fluorine-functionalized amorphous HfO$_2$ at a coverage of 6.7 F/nm², reaction Mo(CO)6 → Mo(CO)5* + CO, 10 Pa gas pressure, 1.19 nm² cell | transition-state theory on rev-vdW-DF2//r2SCAN+rVV10 (remark: this method missed its lab check on sticking probabilities; includes a rearrangement of the surface; one patch of a glass that a learned potential made; the slab has a lower form) | activation energy of the reaction from the adsorbed state, from the local Arrhenius slope at 250 °C: 1.42 eV | log10 of the first-order rate constant for reaction of the adsorbed species, in s⁻¹, at 250 °C: -0.8
bare Cu(111), reaction HfCl4 → HfCl3* + Cl* at a full inhibitor layer of isopropanol (bound by iPrOH → C3H7O* + ½ H2; 3.4 per nm²), less one molecule per cell,, 1.48 nm² cell, gas at 10 Pa | transition-state theory on r2SCAN+rVV10 (remark: not checked against measurements; a lower path may exist; with estimated vibrations) | activation energy of the reaction from the adsorbed state, from the local Arrhenius slope at 250 °C: 0.31 eV | log10 of the prefactor of the reaction from the adsorbed state in s⁻¹ at 250 °C: 13.1 | log10 of the first-order rate constant for reaction of the adsorbed species, in s⁻¹, at 250 °C: 10.1 | log k$_b$ (base 10, backward reaction, s⁻¹) at 250 °C: 10.5 | log10 of forward reaction events per site per second at 250 °C, disregarding the reverse reaction: 4.1
Ru(0001), with a full layer of H in fcc hollows, reaction Ru(tmm)(CO)3 → C7H5O3Ru* + H* (by C-H scission; Ru(tmm)(CO)3 = tricarbonyl(trimethylenemethane)ruthenium), 1.01 nm² cell, gas at 10 Pa | transition-state theory on rev-vdW-DF2//r2SCAN+rVV10 (remark: this method missed its lab check on sticking probabilities; another reaction may be faster; with estimated vibrations) | activation energy of the reaction from the adsorbed state, from the local Arrhenius slope at 250 °C: 1.91 eV | log10 of the first-order rate constant for reaction of the adsorbed species, in s⁻¹, at 250 °C: -6.4 | log k$_b$ (base 10, backward reaction, s⁻¹) at 250 °C: 10.6 | log10 of the fraction of impinging molecules that react at 250 °C: -20.3
bare TiN(100), reaction [C5H8N]* + Ru(tmm)(CO)3 → [C5H8N]Ru(tmm)(CO)2* + CO (Ru(tmm)(CO)3 = tricarbonyl(trimethylenemethane)ruthenium) at a full inhibitor layer of pentanenitrile (bound by BuCN → C5H8N* + ½ H2; 2.8 per nm²), 1.78 nm² cell, gas at 10 Pa | transition-state theory on r2SCAN+rVV10 (remark: not checked against measurements; its electronic state is in doubt; with estimated vibrations) | activation energy of the reaction from the adsorbed state, from the local Arrhenius slope at 250 °C: 1.93 eV | log10 of the prefactor of the reaction from the adsorbed state in s⁻¹ at 250 °C: 13.1 | log10 of the first-order rate constant for reaction of the adsorbed species, in s⁻¹, at 250 °C: -5.5
amorphous SiO$_2$ surface with an OH density of 4.1 nm⁻², reaction [C6H6O3P]* + Ru(tmm)(CO)3 → [C6H6O3P]Ru(tmm)(CO)2* + CO (Ru(tmm)(CO)3 = tricarbonyl(trimethylenemethane)ruthenium) at a full inhibitor layer of phenylphosphonic acid (bound by PhPO3H2 + OH* → PC6H6O3* + H2O; 3.4 per nm²), 10 Pa gas pressure, 1.45 nm² cell | transition-state theory on r2SCAN+rVV10 (remark: not checked against measurements; an unconfirmed saddle; one patch of a glass that a learned potential made; the slab has a lower form; with estimated vibrations) | activation energy of the reaction from the adsorbed state, from the local Arrhenius slope at 250 °C: 1.83 eV | log10 of the prefactor of the reaction from the adsorbed state in s⁻¹ at 250 °C: 11.9 | log10 of the first-order rate constant for reaction of the adsorbed species, in s⁻¹, at 250 °C: -5.7 | log k$_b$ (base 10, backward reaction, s⁻¹) at 250 °C: 9.2 | log10 of the fraction of impinging molecules that react at 250 °C: -18.7
clean W(110) surface, reaction Hf(NMe2)4 → C8H23HfN4* + H* (by C-H scission; Hf(NMe2)4 = tetrakis(dimethylamido)hafnium) at a full inhibitor layer of 1-hexene (bound by BuCHCH2 → C6H11* + ½ H2; 3.4 per nm²), 10 Pa gas pressure, 1.48 nm² cell | transition-state theory on optB88-vdW//r2SCAN+rVV10 (remark: not checked against measurements; the inhibitors move aside, over an unknown barrier; with estimated vibrations) | activation energy of the reaction from the adsorbed state, from the local Arrhenius slope at 250 °C: 1.48 eV | log10 of the first-order rate constant for reaction of the adsorbed species, in s⁻¹, at 250 °C: -5.8 | log k$_b$ (base 10, backward reaction, s⁻¹) at 250 °C: 4.3 | log10 of the fraction of impinging molecules that react at 250 °C: -14.9
unpassivated a-Al$_2$O$_3$ slab without adsorbates, reaction Ru(tmm)(CO)3 → Ru(tmm)(CO)2* + CO (Ru(tmm)(CO)3 = tricarbonyl(trimethylenemethane)ruthenium), 10 Pa gas pressure, 1.11 nm² cell | transition-state theory on rev-vdW-DF2//r2SCAN+rVV10 (remark: this method missed its lab check on sticking probabilities; one patch of a glass that a learned potential made; the adsorbed molecule has a nearly broken bond) | activation energy of the reaction from the adsorbed state, from the local Arrhenius slope at 250 °C: 1.35 eV | log10 of the first-order rate constant for reaction of the adsorbed species, in s⁻¹, at 250 °C: 1.7
Si(100)-(2×1), with one OH and one H on each dimer, and every OH on the same side of the row, reaction Ru(tmm)(CO)3 → Ru(tmm)(CO)2* + CO (Ru(tmm)(CO)3 = tricarbonyl(trimethylenemethane)ruthenium), 1.18 nm² cell, gas at 10 Pa | transition-state theory on r2SCAN+rVV10 (remark: this method missed its lab check on sticking probabilities) | activation energy of the reaction from the adsorbed state, from the local Arrhenius slope at 250 °C: 1.70 eV | log10 of the prefactor of the reaction from the adsorbed state in s⁻¹ at 250 °C: 13.0 | log10 of the first-order rate constant for reaction of the adsorbed species, in s⁻¹, at 250 °C: -3.3 | log k$_b$ (base 10, backward reaction, s⁻¹) at 250 °C: 8.6 | log10 of the fraction of impinging molecules that react at 250 °C: -16.3
β-Si$_3$N$_4$(0001) (surface groups per nm²: 6.0 Si-H, 6.0 NH), reaction Si-H* + MoF6 → Si-F* + MoHF5, 10 Pa gas pressure, 1.50 nm² cell | transition-state theory on HSE06-D3(BJ)//r2SCAN+rVV10 (remark: r2SCAN+rVV10 missed its lab check on sticking probabilities; includes a rearrangement of the surface; the adsorbed molecule has a nearly broken bond) | activation energy of the reaction from the adsorbed state, from the local Arrhenius slope at 250 °C: 2.94 eV | log10 of the first-order rate constant for reaction of the adsorbed species, in s⁻¹, at 250 °C: -16.9
hydroxylated monoclinic ZrO2(-111), with 4.5 bridging OH per nm², carrying the product of O-H* + MoO2Br2 → O-MoO2Br* + HBr, reaction MoO2Br* + H2 → MoHO2* + HBr, 1.33 nm² cell, gas at 10 Pa | transition-state theory on r2SCAN+rVV10 (remark: not checked against measurements; the adsorbed and transition states count from slightly different forms of the surface; the reference surface relaxed to a lower form) | activation energy of the reaction from the adsorbed state, from the local Arrhenius slope at 250 °C: 1.61 eV | log10 of the prefactor of the reaction from the adsorbed state in s⁻¹ at 250 °C: 11.4 | log10 of the first-order rate constant for reaction of the adsorbed species, in s⁻¹, at 250 °C: -4.1
clean c-TaN(100), distorted, reaction [C2H5O]* + HfCl4 → Cl* + [C2H5O]HfCl3 at a full inhibitor layer of ethanol (bound by EtOH → C2H5O* + ½ H2; 7.8 per nm²), less one molecule per cell,, 10 Pa gas pressure, 1.54 nm² cell | transition-state theory on optB88-vdW//r2SCAN+rVV10 (remark: not checked against measurements; a higher saddle may lie on the way; an unconfirmed saddle; its electronic state is in doubt; the ideal slab's distortion is peculiar to this cell; with estimated vibrations) | activation energy of the reaction from the adsorbed state, from the local Arrhenius slope at 250 °C: 2.59 eV | log10 of the first-order rate constant for reaction of the adsorbed species, in s⁻¹, at 250 °C: -13.4 | log10 of the fraction of impinging molecules that react at 250 °C: -26.1
hydroxylated wurtzite ZnO(0001), with 5.6 bridging OH per nm², reaction [C4H9S]* + MoO2Cl2 → Cl* + [C4H9S]MoO2Cl at a full inhibitor layer of butanethiol (bound by BuSH + OH* → C4H9S* + H2O; 5.5 per nm²), less one molecule per cell,, 1.44 nm² cell, gas at 10 Pa | transition-state theory on r2SCAN+rVV10 (remark: not checked against measurements; from a constrained structure, not a true saddle; the polar slab has an unscreened field; the top may be a constrained point on the way into the layer; with estimated vibrations) | activation energy of the reaction from the adsorbed state, from the local Arrhenius slope at 400 °C: 0.69 eV | log10 of the prefactor of the reaction from the adsorbed state in s⁻¹ at 400 °C: 11.1 | log10 of the first-order rate constant for reaction of the adsorbed species, in s⁻¹, at 400 °C: 5.9 | log10 of the fraction of impinging molecules that react at 400 °C: -8.5